Relaxed structures from a DFT study of interstitial H at the coherent twin boundary on (111) in Au (Fm-3m)

They can include metastable forms, forms that only their symmetry keeps from distorting, and reference structures, such as a clean host or a free molecule. Many lattices were held, and may come from another functional. Learned potentials proposed many of the starting structures, and made any amorphous part.

A periodic cell with the fault and a point defect at one site (168 Au and 1 H atoms), relaxed in r2SCAN:
169
Lattice="8.7537 -5.054 0 0 10.108 0 0 0 33.4169" pbc="T T T"
Au 8.753 -3.37 2.338
Au 7.291 -0.851 2.342
Au 4.371 -0.838 2.342
Au 2.932 1.692 2.327
Au 5.842 1.685 2.342
Au 8.753 1.666 2.327
Au 1.461 4.203 2.342
Au 4.381 4.216 2.342
Au 7.293 4.21 2.338
Au 2.909 6.739 2.342
Au 5.82 6.746 2.327
Au 1.459 9.264 2.338
Au 5.821 -1.67 4.734
Au 8.753 -1.687 4.732
Au 4.396 0.845 4.734
Au 7.287 0.822 4.734
Au 1.542 0.89 4.701
Au 8.753 3.271 4.701
Au 2.93 3.384 4.734
Au 5.836 3.369 4.732
Au 1.465 5.876 4.734
Au 4.356 5.899 4.734
Au 7.209 5.944 4.701
Au 2.916 8.423 4.732
H 8.753 5.053 5.367
Au 7.29 -2.522 7.139
Au 2.924 -0.001 7.139
Au 5.835 -0.001 7.14
Au 8.753 -0.005 7.134
Au 1.462 2.532 7.139
Au 4.379 2.528 7.134
Au 7.29 2.519 7.139
Au 2.917 5.053 7.14
Au 5.828 5.053 7.139
Au 1.461 7.573 7.139
Au 4.373 7.582 7.134
Au 8.753 5.053 7.254
Au 5.829 -1.683 9.535
Au 8.753 -1.688 9.532
Au 4.381 0.845 9.535
Au 7.294 0.835 9.535
Au 2.923 3.371 9.535
Au 5.837 3.369 9.532
Au 1.457 5.889 9.535
Au 4.371 5.899 9.535
Au 2.915 8.423 9.532
Au 1.47 0.848 9.556
Au 8.753 3.354 9.556
Au 7.282 5.902 9.556
Au 8.753 -3.369 11.925
Au 4.374 -0.842 11.917
Au 7.293 -0.846 11.917
Au 2.92 1.685 11.92
Au 5.837 1.684 11.917
Au 8.753 1.68 11.92
Au 1.459 4.208 11.917
Au 4.378 4.212 11.917
Au 7.292 4.21 11.925
Au 2.914 6.738 11.917
Au 5.832 6.739 11.92
Au 1.46 9.264 11.925
Au 7.293 -2.528 14.302
Au 2.917 0 14.302
Au 5.835 -0.001 14.298
Au 8.753 -0.002 14.299
Au 1.459 2.526 14.302
Au 4.376 2.526 14.299
Au 7.294 2.525 14.302
Au 2.917 5.053 14.298
Au 5.834 5.054 14.302
Au 8.753 5.053 14.304
Au 1.458 7.579 14.302
Au 4.375 7.58 14.299
Au 5.834 -1.685 16.681
Au 8.753 -1.685 16.682
Au 1.458 0.841 16.684
Au 4.376 0.841 16.681
Au 7.294 0.841 16.681
Au 2.917 3.369 16.681
Au 5.834 3.368 16.682
Au 8.753 3.368 16.684
Au 1.458 5.895 16.681
Au 4.375 5.895 16.681
Au 7.293 5.895 16.684
Au 2.917 8.422 16.682
Au 8.753 -3.37 19.064
Au 4.376 -0.843 19.064
Au 7.293 -0.844 19.064
Au 2.917 1.683 19.063
Au 5.835 1.683 19.064
Au 8.753 1.684 19.063
Au 1.458 4.21 19.064
Au 4.376 4.211 19.064
Au 7.293 4.21 19.064
Au 2.917 6.737 19.064
Au 5.835 6.737 19.063
Au 1.458 9.264 19.064
Au 7.293 -2.528 21.445
Au 2.917 -0.001 21.445
Au 5.835 -0.001 21.445
Au 8.753 -0.002 21.445
Au 1.458 2.526 21.445
Au 4.377 2.526 21.445
Au 7.294 2.526 21.445
Au 2.917 5.053 21.445
Au 5.835 5.053 21.445
Au 8.753 5.053 21.445
Au 1.457 7.58 21.445
Au 4.375 7.58 21.445
Au 5.835 -1.686 23.838
Au 8.753 -1.686 23.838
Au 1.458 0.841 23.838
Au 4.376 0.841 23.838
Au 7.294 0.841 23.838
Au 2.917 3.368 23.838
Au 5.835 3.369 23.838
Au 8.753 3.368 23.838
Au 1.458 5.895 23.838
Au 4.376 5.895 23.838
Au 7.293 5.895 23.838
Au 2.916 8.423 23.838
Au 7.293 -2.528 26.231
Au 2.917 -0.001 26.231
Au 5.835 -0.001 26.231
Au 8.753 -0.002 26.231
Au 1.458 2.526 26.231
Au 4.377 2.526 26.231
Au 7.294 2.526 26.231
Au 2.917 5.053 26.231
Au 5.835 5.053 26.231
Au 8.753 5.053 26.231
Au 1.457 7.58 26.231
Au 4.375 7.58 26.231
Au 8.753 -3.37 28.612
Au 4.375 -0.843 28.612
Au 7.293 -0.844 28.612
Au 2.917 1.683 28.613
Au 5.835 1.684 28.612
Au 8.753 1.684 28.613
Au 1.458 4.21 28.612
Au 4.376 4.211 28.612
Au 7.293 4.21 28.612
Au 2.916 6.738 28.612
Au 5.835 6.737 28.613
Au 1.458 9.264 28.612
Au 5.834 -1.685 30.993
Au 8.753 -1.686 30.993
Au 1.457 0.841 30.993
Au 4.377 0.842 30.993
Au 7.294 0.84 30.993
Au 2.918 3.369 30.993
Au 5.835 3.368 30.993
Au 8.753 3.369 30.993
Au 1.458 5.894 30.993
Au 4.375 5.896 30.993
Au 7.294 5.895 30.993
Au 2.917 8.422 30.993
Au 7.292 -2.529 33.371
Au 2.917 0.001 33.371
Au 5.835 -0.001 33.377
Au 8.753 -0.006 33.375
Au 1.46 2.525 33.371
Au 4.38 2.528 33.375
Au 7.295 2.524 33.371
Au 2.917 5.053 33.377
Au 5.834 5.055 33.371
Au 8.753 5.053 33.378
Au 1.457 7.578 33.371
Au 4.372 7.582 33.375

A periodic cell with the fault and a point defect at one site (168 Au and 1 H atoms), relaxed in r2SCAN:
169
Lattice="8.7537 -5.054 0 0 10.108 0 0 0 33.4169" pbc="T T T"
Au 2.917 1.684 2.24
Au 8.746 -3.372 2.344
Au 4.38 -0.848 2.344
Au 7.297 -0.846 2.348
Au 5.841 1.682 2.344
Au 8.753 1.684 2.343
Au 1.456 4.217 2.344
Au 4.378 4.217 2.344
Au 7.29 4.208 2.348
Au 2.917 6.742 2.348
Au 5.835 6.738 2.343
Au 1.454 9.26 2.344
H 2.917 1.684 4.148
Au 2.917 -1.684 4.74
Au 5.849 -1.702 4.74
Au 7.315 0.837 4.74
Au 0 3.367 4.74
Au 5.833 3.367 4.74
Au 8.738 3.352 4.74
Au 1.451 5.916 4.74
Au 4.383 5.916 4.74
Au 7.272 5.891 4.74
Au 1.37 0.79 4.775
Au 4.464 0.79 4.775
Au 2.917 3.47 4.775
Au 4.378 -2.521 7.144
Au 7.299 -2.533 7.144
Au 2.917 -0.001 7.148
Au 1.457 2.526 7.148
Au 4.376 2.526 7.148
Au 7.288 2.521 7.144
Au 0.006 5.051 7.144
Au 5.828 5.051 7.144
Au 1.456 7.587 7.144
Au 5.85 -0.01 7.159
Au 8.737 5.044 7.159
Au 2.917 5.071 7.159
Au 5.835 -1.687 9.541
Au 8.75 -1.684 9.541
Au 1.458 0.841 9.537
Au 4.376 0.841 9.537
Au 7.295 0.841 9.541
Au 2.917 3.368 9.537
Au 5.837 3.37 9.541
Au 8.752 3.367 9.541
Au 1.457 5.897 9.541
Au 4.376 5.897 9.541
Au 7.292 5.895 9.541
Au 2.917 8.419 9.541
Au 1.458 -0.843 11.919
Au 4.375 -0.843 11.919
Au 7.293 -0.843 11.923
Au 0 1.684 11.919
Au 2.917 1.684 11.919
Au 5.834 1.684 11.919
Au 8.753 1.684 11.921
Au 1.458 4.21 11.919
Au 4.375 4.21 11.919
Au 7.294 4.211 11.923
Au 2.917 6.737 11.923
Au 5.835 6.738 11.921
Au 7.294 -2.529 14.301
Au -0.001 -0.001 14.301
Au 2.917 -0.001 14.301
Au 5.834 -0.001 14.301
Au 1.458 2.526 14.301
Au 4.376 2.526 14.301
Au 7.294 2.525 14.301
Au -0.001 5.053 14.301
Au 2.917 5.052 14.301
Au 5.834 5.053 14.301
Au 1.457 7.58 14.301
Au 4.376 7.58 14.301
Au 5.835 -1.686 16.683
Au 8.753 -1.686 16.682
Au 1.458 0.841 16.682
Au 4.376 0.841 16.682
Au 7.294 0.841 16.683
Au 2.917 3.368 16.682
Au 5.834 3.368 16.682
Au 8.752 3.368 16.683
Au 1.458 5.896 16.683
Au 4.375 5.896 16.683
Au 7.293 5.895 16.683
Au 2.917 8.423 16.682
Au 4.375 -0.843 19.064
Au 7.294 -0.843 19.064
Au -0.001 1.684 19.064
Au 2.917 1.684 19.064
Au 5.834 1.684 19.064
Au 8.753 1.684 19.063
Au 1.458 4.21 19.064
Au 4.376 4.21 19.064
Au 7.294 4.211 19.064
Au 2.917 6.738 19.064
Au 5.835 6.738 19.063
Au 1.458 9.265 19.064
Au 7.293 -2.528 21.445
Au 2.917 -0.002 21.445
Au 5.835 -0.001 21.445
Au 8.752 -0.001 21.445
Au 1.457 2.526 21.445
Au 4.376 2.526 21.445
Au 7.294 2.526 21.445
Au 2.917 5.053 21.445
Au 5.835 5.053 21.445
Au 8.752 5.053 21.445
Au 1.458 7.58 21.445
Au 4.376 7.58 21.445
Au 5.834 -1.686 23.838
Au 1.458 0.841 23.836
Au 4.376 0.841 23.836
Au 7.294 0.842 23.838
Au -0.001 3.368 23.837
Au 2.917 3.368 23.836
Au 5.834 3.368 23.837
Au 8.753 3.368 23.838
Au 1.457 5.895 23.838
Au 4.376 5.895 23.838
Au 7.293 5.896 23.838
Au 2.917 8.423 23.837
Au 7.293 -2.528 26.23
Au 2.917 -0.002 26.228
Au 5.835 -0.001 26.229
Au 8.752 -0.001 26.23
Au 1.457 2.526 26.228
Au 4.376 2.526 26.228
Au 7.294 2.526 26.23
Au 2.917 5.053 26.229
Au 5.835 5.053 26.23
Au 8.752 5.053 26.229
Au 1.458 7.579 26.23
Au 4.376 7.579 26.23
Au 8.751 -3.369 28.608
Au 4.375 -0.845 28.608
Au 7.292 -0.843 28.613
Au 2.917 1.684 28.606
Au 5.836 1.685 28.608
Au 8.753 1.684 28.613
Au 1.456 4.211 28.608
Au 4.377 4.211 28.608
Au 7.295 4.211 28.613
Au 2.917 6.736 28.613
Au 5.835 6.738 28.613
Au 1.458 9.263 28.608
Au 7.295 -4.211 30.994
Au 5.832 -1.685 30.994
Au 8.75 -1.684 30.991
Au 1.456 0.841 30.984
Au 4.377 0.841 30.984
Au 7.292 0.843 30.994
Au 2.917 3.37 30.984
Au 5.837 3.37 30.991
Au 1.457 5.893 30.994
Au 4.376 5.893 30.994
Au 0.001 8.423 30.994
Au 2.917 8.419 30.991
Au 7.289 -2.526 33.376
Au 0 -0.001 33.378
Au 2.917 -0.014 33.355
Au 5.834 -0.001 33.378
Au 8.748 0.002 33.376
Au 1.447 2.532 33.355
Au 4.387 2.532 33.355
Au 7.298 2.528 33.376
Au 2.917 5.052 33.378
Au 5.839 5.056 33.376
Au 1.458 7.575 33.376
Au 4.376 7.575 33.376

A periodic cell with the fault and a point defect at one site (168 Au and 1 H atoms), relaxed in r2SCAN:
169
Lattice="8.7537 -5.054 0 0 10.108 0 0 0 33.4169" pbc="T T T"
Au 5.828 -3.364 2.365
Au 8.746 -3.365 2.365
Au 1.45 -0.837 2.366
Au 4.37 -0.837 2.366
Au 7.289 -0.838 2.366
Au 2.91 1.69 2.368
Au 5.828 1.689 2.366
Au 8.746 1.69 2.365
Au 1.452 4.217 2.365
Au 4.368 4.218 2.366
Au 7.286 4.216 2.366
Au 2.91 6.745 2.366
Au 7.295 -4.211 4.746
Au 2.918 -1.683 4.746
Au 5.836 -1.684 4.746
Au 1.458 0.843 4.746
Au 4.377 0.843 4.747
Au 7.295 0.843 4.746
Au 0.001 3.37 4.746
Au 2.918 3.371 4.746
Au 5.835 3.37 4.746
Au 1.459 5.897 4.746
Au 4.377 5.897 4.746
Au 0 8.424 4.746
Au 4.384 -2.53 7.137
Au 7.303 -2.53 7.138
Au 0.007 -0.003 7.137
Au 2.925 -0.003 7.138
Au 5.843 -0.003 7.138
Au 1.467 2.524 7.137
Au 4.384 2.524 7.138
Au 7.302 2.524 7.137
Au 0.007 5.05 7.138
Au 2.925 5.051 7.137
Au 5.843 5.05 7.138
Au 1.467 7.578 7.138
Au 7.306 -4.217 9.529
Au 2.93 -1.69 9.529
Au 5.848 -1.691 9.529
Au 1.47 0.836 9.529
Au 4.389 0.836 9.529
Au 7.307 0.837 9.529
Au 0.012 3.363 9.53
Au 2.929 3.364 9.529
Au 5.847 3.363 9.529
Au 1.47 5.891 9.529
Au 4.389 5.891 9.529
Au 0.012 8.417 9.529
Au 5.85 -3.377 11.91
Au 7.31 -0.85 11.91
Au 1.473 -0.849 11.909
Au 4.392 -0.849 11.91
Au 0.014 1.676 11.909
Au 2.932 1.677 11.909
Au 5.85 1.676 11.91
Au 1.474 4.205 11.909
Au 4.391 4.205 11.909
Au 7.308 4.203 11.91
Au 0.015 6.731 11.91
Au 2.933 6.733 11.91
Au 4.391 -2.533 14.291
Au 7.308 -2.534 14.291
Au 0.013 -0.007 14.291
Au 2.931 -0.007 14.289
Au 5.849 -0.007 14.293
Au 1.472 2.521 14.289
Au 4.39 2.52 14.289
Au 7.308 2.519 14.291
Au 0.014 5.047 14.291
Au 2.931 5.048 14.291
Au 5.849 5.047 14.29
Au 1.472 7.575 14.29
Au 2.928 -1.688 16.67
Au 5.847 -1.69 16.673
Au 1.47 0.839 16.67
Au 4.385 0.838 16.67
Au 7.306 0.837 16.673
Au 0.009 3.365 16.671
Au 2.927 3.363 16.67
Au 5.845 3.364 16.67
Au 1.469 5.894 16.672
Au 4.387 5.893 16.671
Au 7.303 5.89 16.672
Au 0.008 8.417 16.671
Au 4.385 -0.843 19.049
Au 0.001 1.679 19.047
Au 5.842 1.679 19.049
Au 1.465 4.215 19.047
Au 4.379 4.214 19.047
Au 1.458 9.264 19.047
Au 5.84 -3.371 19.061
Au 7.306 -0.848 19.057
Au 2.922 1.683 19.058
Au 7.291 4.205 19.054
Au 0.004 6.737 19.061
Au 2.923 6.747 19.054
Au 4.378 -2.51 21.444
Au 7.3 -2.534 21.444
Au 2.915 -0.001 21.428
Au 5.848 -0.006 21.426
Au 1.451 2.533 21.425
Au 4.377 2.532 21.428
Au 7.281 2.519 21.444
Au 8.732 5.045 21.421
Au 0.009 5.054 21.444
Au 2.915 5.079 21.421
Au 5.819 5.053 21.443
Au 1.452 7.597 21.443
Au 2.906 -1.662 23.848
Au 5.856 -1.698 23.847
Au 1.343 0.786 23.837
Au 4.476 0.786 23.847
Au 7.317 0.833 23.847
Au 0.005 3.367 23.845
Au 5.811 3.37 23.848
Au 8.712 3.357 23.845
Au 2.91 3.5 23.837
Au 1.447 5.937 23.845
Au 4.368 5.94 23.845
Au 7.254 5.888 23.845
H 2.91 1.69 23.891
Au 4.371 -2.51 26.249
Au 7.294 -2.529 26.247
Au 7.278 2.525 26.249
Au 0.002 5.057 26.247
Au 5.818 5.059 26.247
Au 1.446 7.596 26.247
Au 2.908 -0.001 26.267
Au 5.839 -0.001 26.272
Au 1.445 2.536 26.263
Au 4.374 2.537 26.267
Au 2.91 5.074 26.266
Au 8.734 5.052 26.266
Au 5.825 -3.361 28.631
Au 8.74 -3.367 28.644
Au 4.37 -0.835 28.648
Au 7.292 -0.84 28.636
Au 2.907 1.692 28.632
Au 5.827 1.688 28.648
Au 8.742 1.691 28.631
Au 1.451 4.223 28.644
Au 4.364 4.225 28.645
Au 7.275 4.214 28.635
Au 2.907 6.755 28.635
Au 1.442 9.272 28.645
Au 7.28 -4.204 31.019
Au 2.904 -1.676 31.022
Au 5.825 -1.677 31.021
Au 8.741 -1.676 31.021
Au 7.283 0.849 31.021
Au 1.447 0.852 31.021
Au 4.361 0.852 31.023
Au 2.905 3.376 31.021
Au 5.822 3.379 31.022
Au 8.738 3.377 31.02
Au 1.446 5.907 31.019
Au 4.363 5.908 31.02
Au 8.741 -5.046 33.4
Au 4.364 -2.518 33.401
Au 7.283 -2.519 33.401
Au 2.905 0.008 33.404
Au 5.823 0.008 33.401
Au 8.741 0.008 33.401
Au 1.446 2.535 33.403
Au 4.364 2.536 33.404
Au 7.282 2.535 33.401
Au 2.905 5.063 33.4
Au 5.823 5.063 33.401
Au 1.446 7.589 33.401

A periodic cell with the fault and a point defect at one site (168 Au and 1 H atoms), relaxed in r2SCAN:
169
Lattice="8.7537 -5.054 0 0 10.108 0 0 0 33.4169" pbc="T T T"
Au 5.836 -3.368 2.363
Au 1.459 -0.841 2.364
Au 4.378 -0.842 2.363
Au 7.295 -0.84 2.363
Au 0 1.685 2.364
Au 2.919 1.686 2.363
Au 5.835 1.685 2.363
Au 1.459 4.214 2.363
Au 4.376 4.212 2.363
Au 7.296 4.213 2.364
Au 0 6.74 2.363
Au 2.919 6.739 2.363
Au 7.295 -4.21 4.743
Au 2.918 -1.683 4.743
Au 5.837 -1.683 4.743
Au 1.46 0.844 4.743
Au 4.377 0.843 4.743
Au 7.295 0.844 4.743
Au 0 3.37 4.743
Au 2.918 3.371 4.743
Au 5.837 3.371 4.743
Au 1.46 5.898 4.743
Au 4.378 5.897 4.743
Au 0 8.424 4.743
Au 4.378 -2.526 7.135
Au 7.296 -2.526 7.135
Au 0 0.001 7.135
Au 2.918 0.001 7.135
Au 5.836 0.001 7.135
Au 1.459 2.528 7.135
Au 4.377 2.528 7.135
Au 7.295 2.529 7.135
Au 0 5.056 7.135
Au 2.918 5.055 7.135
Au 5.836 5.055 7.135
Au 1.46 7.583 7.135
Au 7.295 -4.21 9.527
Au 2.918 -1.683 9.527
Au 5.836 -1.683 9.527
Au 1.46 0.844 9.527
Au 4.377 0.843 9.527
Au 7.295 0.844 9.527
Au 0 3.37 9.527
Au 2.918 3.371 9.527
Au 5.837 3.371 9.527
Au 1.46 5.898 9.527
Au 4.377 5.897 9.527
Au 0 8.424 9.527
Au 5.836 -3.368 11.908
Au 1.46 -0.841 11.908
Au 4.378 -0.841 11.908
Au 7.295 -0.841 11.908
Au 0 1.687 11.908
Au 2.919 1.686 11.908
Au 5.836 1.686 11.908
Au 1.459 4.213 11.908
Au 4.377 4.213 11.908
Au 7.295 4.213 11.908
Au 0 6.739 11.908
Au 2.919 6.74 11.908
Au 4.377 -2.526 14.29
Au 7.295 -2.526 14.289
Au 0 0.001 14.288
Au 2.918 0.001 14.289
Au 5.836 0.001 14.29
Au 1.459 2.528 14.289
Au 4.377 2.528 14.29
Au 7.295 2.528 14.289
Au 0 5.055 14.29
Au 2.918 5.055 14.29
Au 5.836 5.055 14.289
Au 1.459 7.582 14.289
Au 7.295 -4.21 16.67
Au 2.918 -1.683 16.67
Au 5.836 -1.683 16.671
Au 1.459 0.844 16.67
Au 4.377 0.843 16.671
Au 7.295 0.843 16.671
Au 0 3.37 16.67
Au 2.918 3.371 16.671
Au 5.836 3.371 16.67
Au 1.46 5.897 16.671
Au 4.377 5.897 16.671
Au 0 8.424 16.67
Au 5.837 -3.368 19.051
Au 1.461 -0.842 19.051
Au 4.378 -0.841 19.052
Au 7.295 -0.841 19.052
Au 0 1.688 19.051
Au 2.918 1.686 19.051
Au 5.836 1.685 19.052
Au 1.46 4.213 19.052
Au 4.377 4.213 19.052
Au 7.294 4.212 19.051
Au 0 6.74 19.051
Au 2.919 6.739 19.052
Au 4.377 -2.526 21.434
Au 7.295 -2.523 21.432
Au 0 0.001 21.424
Au 2.921 0 21.432
Au 5.836 0.001 21.433
Au 1.46 2.531 21.432
Au 4.378 2.528 21.434
Au 7.293 2.526 21.432
Au 0 5.055 21.434
Au 2.918 5.055 21.433
Au 5.834 5.054 21.432
Au 1.461 7.58 21.432
Au 7.285 -4.205 23.807
Au 2.919 -1.684 23.831
Au 5.832 -1.681 23.828
Au 1.469 0.849 23.807
Au 4.382 0.846 23.828
Au 7.295 0.839 23.828
Au 0 3.371 23.831
Au 2.922 3.373 23.828
Au 5.836 3.37 23.831
Au 1.46 5.893 23.828
Au 4.373 5.9 23.828
Au 0 8.413 23.807
Au 0 0.001 26.119
Au 4.381 -2.528 26.229
Au 7.293 -2.52 26.224
Au 2.924 0 26.224
Au 5.836 0.001 26.222
Au 1.461 2.534 26.224
Au 4.373 2.526 26.229
Au 7.291 2.524 26.224
Au 0 5.06 26.229
Au 2.918 5.055 26.222
Au 5.83 5.054 26.224
Au 1.464 7.578 26.224
H 0 0.001 28.02
Au 5.838 -3.369 28.621
Au 4.398 -0.845 28.62
Au 7.288 -0.821 28.62
Au 2.917 1.685 28.621
Au 5.822 1.67 28.62
Au 1.466 4.233 28.62
Au 4.356 4.209 28.62
Au 0 6.741 28.621
Au 2.933 6.724 28.62
Au 1.546 -0.891 28.656
Au 0 1.786 28.656
Au 7.209 4.163 28.656
Au 7.294 -4.21 31.019
Au 2.935 -1.693 31.03
Au 5.844 -1.685 31.013
Au 1.461 0.844 31.019
Au 4.372 0.837 31.013
Au 7.293 0.851 31.013
Au 0 3.389 31.03
Au 2.91 3.369 31.013
Au 5.82 3.361 31.03
Au 1.462 5.905 31.013
Au 4.383 5.891 31.013
Au 0 8.423 31.019
Au 4.382 -2.528 33.397
Au 7.297 -2.524 33.402
Au 0 0.001 33.396
Au 2.919 -0.001 33.402
Au 5.836 0.001 33.395
Au 1.458 2.53 33.402
Au 4.373 2.525 33.397
Au 7.293 2.529 33.402
Au 0 5.061 33.397
Au 2.918 5.055 33.395
Au 5.836 5.053 33.402
Au 1.462 7.583 33.402

A periodic cell with the fault and a point defect at one site (168 Au and 1 H atoms), relaxed in r2SCAN:
169
Lattice="8.7537 -5.054 0 0 10.108 0 0 0 33.4169" pbc="T T T"
H 2.917 1.684 0.581
Au 8.747 -3.369 2.362
Au 4.378 -0.849 2.362
Au 7.29 -0.841 2.358
Au 5.841 1.685 2.362
Au 1.454 4.215 2.362
Au 4.38 4.215 2.362
Au 7.297 4.213 2.358
Au -0.001 6.738 2.365
Au 2.917 6.733 2.358
Au 5.835 6.738 2.365
Au 1.456 9.259 2.362
Au 2.917 1.684 2.474
Au 2.917 -1.684 4.745
Au 5.84 -1.689 4.748
Au 7.299 0.838 4.748
Au 0.001 3.367 4.745
Au 5.834 3.367 4.745
Au 8.748 3.365 4.748
Au 1.458 5.901 4.748
Au 4.376 5.901 4.748
Au 7.289 5.892 4.748
Au 1.445 0.834 4.772
Au 4.389 0.834 4.772
Au 2.917 3.383 4.772
Au 4.376 -2.526 7.141
Au 7.296 -2.53 7.141
Au 5.837 -0.002 7.145
Au 7.292 2.524 7.141
Au 0.001 5.052 7.141
Au 2.917 5.056 7.145
Au 5.833 5.052 7.141
Au 8.75 5.052 7.145
Au 1.458 7.582 7.141
Au 2.917 -0.003 7.152
Au 1.457 2.527 7.152
Au 4.377 2.527 7.152
Au 5.836 -1.686 9.534
Au 8.751 -1.685 9.537
Au 1.457 0.841 9.538
Au 4.377 0.841 9.538
Au 7.295 0.841 9.534
Au 2.917 3.37 9.538
Au 5.837 3.369 9.537
Au 8.752 3.368 9.534
Au 1.458 5.896 9.534
Au 4.376 5.896 9.534
Au 7.293 5.895 9.534
Au 2.917 8.42 9.537
Au 8.753 -3.37 11.916
Au 4.376 -0.844 11.916
Au 7.293 -0.843 11.918
Au 2.917 1.684 11.918
Au 5.835 1.684 11.916
Au 1.458 4.211 11.916
Au 4.376 4.211 11.916
Au 7.295 4.211 11.918
Au -0.001 6.738 11.916
Au 2.917 6.737 11.918
Au 5.835 6.738 11.916
Au 1.458 9.264 11.916
Au 7.294 -2.528 14.298
Au 0 -0.001 14.298
Au 2.917 -0.002 14.298
Au 5.834 -0.001 14.298
Au 1.458 2.526 14.298
Au 4.377 2.526 14.298
Au 7.294 2.526 14.298
Au -0.001 5.053 14.298
Au 2.917 5.052 14.298
Au 5.835 5.053 14.298
Au 1.458 7.58 14.298
Au 4.376 7.58 14.298
Au 5.835 -1.686 16.678
Au 1.458 0.841 16.678
Au 4.376 0.841 16.678
Au 7.294 0.841 16.678
Au -0.001 3.368 16.678
Au 2.917 3.368 16.678
Au 5.835 3.368 16.678
Au 8.753 3.368 16.678
Au 1.458 5.896 16.678
Au 4.376 5.896 16.678
Au 7.294 5.895 16.678
Au 2.917 8.423 16.678
Au 4.376 -0.843 19.06
Au 7.294 -0.843 19.059
Au 0 1.684 19.06
Au 2.917 1.684 19.06
Au 5.835 1.684 19.06
Au 1.458 4.21 19.06
Au 4.376 4.21 19.06
Au 7.294 4.211 19.059
Au -0.001 6.738 19.059
Au 2.917 6.738 19.059
Au 5.835 6.738 19.059
Au 1.458 9.265 19.06
Au 7.294 -2.528 21.44
Au 2.917 -0.002 21.44
Au 5.835 -0.001 21.44
Au 8.752 -0.001 21.44
Au 1.457 2.526 21.44
Au 4.377 2.526 21.44
Au 7.294 2.526 21.44
Au 2.917 5.053 21.44
Au 5.835 5.053 21.44
Au 8.752 5.053 21.44
Au 1.458 7.579 21.44
Au 4.376 7.579 21.44
Au 7.294 -4.212 23.832
Au 2.917 -1.685 23.832
Au 5.834 -1.686 23.832
Au 1.458 0.841 23.831
Au 4.376 0.841 23.831
Au 7.294 0.842 23.832
Au 0 3.368 23.832
Au 2.917 3.369 23.831
Au 5.835 3.368 23.832
Au 1.458 5.895 23.832
Au 4.376 5.895 23.832
Au 0 8.422 23.832
Au 7.293 -2.527 26.223
Au 2.917 0 26.222
Au 5.835 -0.001 26.223
Au 8.752 0 26.223
Au 1.459 2.526 26.222
Au 4.375 2.526 26.222
Au 7.295 2.527 26.223
Au 2.917 5.053 26.223
Au 5.836 5.054 26.223
Au 8.753 5.053 26.223
Au 1.458 7.578 26.223
Au 4.376 7.578 26.223
Au 8.752 -3.369 28.6
Au 4.375 -0.845 28.6
Au 7.289 -0.841 28.606
Au 2.917 1.684 28.607
Au 5.836 1.685 28.6
Au 1.456 4.21 28.6
Au 4.378 4.21 28.6
Au 7.299 4.213 28.606
Au -0.001 6.738 28.609
Au 2.917 6.732 28.606
Au 5.835 6.738 28.609
Au 1.459 9.263 28.6
Au 7.301 -4.206 30.991
Au 5.825 -1.683 30.991
Au 8.736 -1.676 30.973
Au 1.458 0.841 30.984
Au 4.376 0.841 30.984
Au 7.287 0.848 30.991
Au 2.917 3.369 30.984
Au 5.852 3.378 30.973
Au 1.455 5.886 30.991
Au 4.379 5.886 30.991
Au 0.009 8.424 30.991
Au 2.917 8.402 30.973
Au 2.917 -0.101 33.346
Au 1.372 2.576 33.346
Au 4.462 2.576 33.346
Au 7.272 -2.523 33.383
Au 0.002 0.001 33.383
Au 5.832 0.001 33.383
Au 8.738 0.015 33.383
Au 7.316 2.531 33.383
Au 2.917 5.05 33.383
Au 5.85 5.069 33.383
Au 1.452 7.558 33.383
Au 4.383 7.558 33.383
